Calculated properties

Al2PSb (Pmc21) by GGA-PBEsol -> mean atomic volume 24.4 Å^3/atom
Ba2Cu3AgO4 (C2/m), +2% uniaxial deformation along [010] by r²SCAN+rVV10 -> mean atomic volume 16.9 Å^3/atom